According to HSE06-D3(BJ)//r2SCAN+rVV10, the reaction O-Si(OEt)3* + H2O → O-Si(OH)(OEt)2* + EtOH (co-reactant's ligand exchange; following O-H* + Si(OEt)4 → O-Si(OEt)3* + EtOH; the grafted Si is bonded to one O of the surface) on α-Al2O3(0001) hydroxylated to 15.3 bridging OH/nm² (1.37 nm² cell) has a position of the reacted slab's lowest empty electronic state relative to E_vac after release of any product gas of -0.70 eV.
At the HSE06-D3(BJ)//r2SCAN+rVV10 level, the etch step (*Ge)Si(OH)3 + HF(g) → *GeH + SiF(OH)3(g) (HF breaking the last Si-Ge back bond) on Ge(111), with one H on each top Ge atom (1.25 nm² cell) (remark: its k-points omit Γ, so the gap may be too wide) shows a bottom of the slab's unoccupied states relative to vacuum at the end of the step, with any evolved gas removed of -3.05 eV.
At the HSE06-D3(BJ)//r2SCAN+rVV10 level, the reaction O-H* + Ti(C5Me5)(OMe)3 → O-Ti(OMe)3* + C5Me5H (first ligand exchange) on α-cristobalite SiO2(101) with 4.9 single silanols per nm² (1.63 nm² cell) shows a position of the reacted slab's lowest empty electronic state relative to E_vac after release of any product gas of -2.08 eV.
According to HSE06-D3(BJ)//r2SCAN+rVV10, the reaction N-H* + Al(iBu)3 → N-Al(iBu)2* + isobutane (first ligand exchange) on β-phase Si3N4(0001) at coverages of 6.0 NH2 nm⁻² and 6.0 NH nm⁻² (1.50 nm² cell) has a position of the reacted slab's lowest empty electronic state relative to E_vac after release of any product gas of -0.86 eV.
At the HSE06-D3(BJ)//r2SCAN+rVV10 level, the reaction O-H* + ZnMe2 → O-ZnMe* + CH4 (first ligand exchange) on hydroxylated monoclinic-phase HfO2(-111) at 2.3 terminal plus 2.3 bridging OH per nm² (1.31 nm² cell) (remark: the reference surface relaxed to a lower form) shows a position of the reacted slab's lowest empty electronic state relative to E_vac after release of any product gas of -1.44 eV.
According to HSE06-D3(BJ)//r2SCAN+rVV10, the reaction F* + H* → HF(g) (recombinative desorption) at two bonded surface atoms (Si-F and C-H) on otherwise H-covered 4H-SiC(11-20) (1.07 nm² cell) (remark: its k-points omit Γ, so the gap may be too wide) has a position of the reacted slab's lowest empty electronic state relative to E_vac after release of any product gas of -2.74 eV.
At the HSE06-D3(BJ)//r2SCAN+rVV10 level, the etch step (*Si)(*SiH)2SiH + H2O(g) + NH3(g) → (*Si)(*SiH)2Si(OH) + H2(g) + NH3(g) (H2O replacing H, with NH3 as the proton's relay) on Si(110), with one H on each top Si atom (1.25 nm² cell) (remark: its k-points omit Γ, so the gap may be too wide) shows a bottom of the slab's unoccupied states relative to vacuum at the end of the step, with any evolved gas removed of -3.11 eV.